Simulation summary

α-Al2O3 (space group R-3c, #167), C–vacancy defect pair (C_O–V_O), in its lowest form at each charge | DD-r2SCAN (remark: not checked against measurements) | trace of the relaxation volume tensor for q = +1, EF at the VBM 7.7 Å3 | relaxation volume for q = +1, EF at the CBM 15.7 Å3
cubic Ge (space group Fd-3m, #227), substitutional Te solute on the Ge site at a coherent (111) twin boundary, charge 0 | r2SCAN (VASP) (remark: the charge may not stay on the guest) | ΔV_rel at a site remote from the fault plane 21.5 Å3